First-principles data

PET-MAD-S 1.6 (machine-learned potential) run on V₃HfC₂N₂ [No. 47] (remark: without LO-TO splitting) finished: top zone-centre optical mode = 719 cm⁻¹